{"formula": "the reaction 4/3 RuAl(s) + RuCl4(g) → 4/3 AlCl3(s) + 7/3 Ru(s)", "xc": "rev-vdW-DF2", "remark": "this method missed its lab check, putting depositions too far uphill", "electronic reaction energy [eV]": -5.93, "reaction free energy with each gas at 1 bar (200 °C) [eV]": -4.76, "reaction free energy with each gas at 1 bar (300 °C) [eV]": -4.53, "reaction free energy with each gas at 1 bar (400 °C) [eV]": -4.30}
{"formula": "the reaction Ru(C6H6)(chd)(g) + 6 AlH3(N(CH3)3)(g) → RuAl6(s) + 2 C6H6(g) + 6 N(CH3)3(g) + 10 H2(g)", "case": "chd: 1,3-cyclohexadiene", "xc": "rev-vdW-DF2", "remark": "this method missed its lab check, putting depositions too far uphill", "electronic reaction energy [eV]": -3.14, "reaction free energy with each gas at 1 bar (200 °C) [eV]": -10.07, "reaction free energy with each gas at 1 bar (300 °C) [eV]": -11.39, "reaction free energy with each gas at 1 bar (400 °C) [eV]": -12.72}
{"formula": "reaction Ni(Me-amd)2(g) + 3 SiH2I2(g) → NiSi(s) + 2 CH3NC(CH3)NCH2(g) + 2 SiHI3(g) + 3 H2(g)", "case": "Me-amd: N,N'-dimethylacetamidinate", "xc": "optB88-vdW//rev-vdW-DF2", "remark": "this method missed its lab check, putting depositions too far uphill", "electronic reaction energy [eV]": 0.78, "reaction free energy with each gas at 1 bar (200 °C) [eV]": -1.34, "reaction free energy with each gas at 1 bar (300 °C) [eV]": -1.70, "reaction free energy with each gas at 1 bar (400 °C) [eV]": -2.07}
{"formula": "the reaction IrCp(CO)2(g) + 1/2 H2(g) → Ir(s) + CpH(g) + 2 CO(g)", "xc": "r²SCAN+rVV10//rev-vdW-DF2", "remark": "this method missed its lab check, putting depositions too far uphill", "electronic reaction energy [eV]": 1.28, "reaction free energy with each gas at 1 bar (200 °C) [eV]": 0.16, "reaction free energy with each gas at 1 bar (300 °C) [eV]": -0.07, "reaction free energy with each gas at 1 bar (400 °C) [eV]": -0.29}
{"formula": "reaction Mo(N(CH3)2)4(g) + 4 CH3OH(g) → Mo(s) + 4 HCN(g) + 4 CO(g) + 12 H2(g) + 4 CH3(g)", "xc": "RPBE//rev-vdW-DF2", "remark": "this method missed its lab check, putting depositions too far uphill", "electronic reaction energy [eV]": 17.08, "reaction free energy with each gas at 1 bar (200 °C) [eV]": 1.13, "reaction free energy with each gas at 1 bar (300 °C) [eV]": -1.48, "reaction free energy with each gas at 1 bar (400 °C) [eV]": -4.11}
{"formula": "reaction 2 WOF4(g) + 3 SiCl4(g) + 6 H2(g) → W(s) + WO2F2(g) + 3 SiF2(g) + 12 HCl(g)", "xc": "rev-vdW-DF2", "remark": "this method missed its lab check, putting depositions too far uphill", "electronic reaction energy [eV]": 9.58, "reaction free energy with each gas at 1 bar (200 °C) [eV]": 5.24, "reaction free energy with each gas at 1 bar (300 °C) [eV]": 4.36, "reaction free energy with each gas at 1 bar (400 °C) [eV]": 3.50}
{"formula": "reaction Ti(CH3)2Cp2(g) + 7/2 [Al(N(CH3)2)3]2(g) → Al3Ti(s) + 2 Al(N(CH3)2)2(CH3)(g) + 2 AlCp(g) + 17 CH3NCH2(g) + 17/2 H2(g)", "xc": "optB88-vdW//rev-vdW-DF2", "remark": "this method missed its lab check, putting depositions too far uphill", "electronic reaction energy [eV]": 34.07, "reaction free energy with each gas at 1 bar (200 °C) [eV]": 11.50, "reaction free energy with each gas at 1 bar (300 °C) [eV]": 7.50, "reaction free energy with each gas at 1 bar (400 °C) [eV]": 3.49}
{"formula": "reaction Rh(CH2CHCHCH2)Cp(g) + 1/4 CH3OH(g) → Rh(s) + CpH(g) + CH2CHCHCH2(g) + 1/4 CO(g)", "xc": "rev-vdW-DF2", "remark": "this method missed its lab check, putting depositions too far uphill", "electronic reaction energy [eV]": 0.27, "reaction free energy with each gas at 1 bar (200 °C) [eV]": -0.67, "reaction free energy with each gas at 1 bar (300 °C) [eV]": -0.85, "reaction free energy with each gas at 1 bar (400 °C) [eV]": -1.02}